We ran PET-OMat-S (machine-learned potential) on tetragonal Au5Al3 (P4/mmm) (remark: without LO-TO splitting) and found that its top zone-centre optical mode is 275 cm^-1.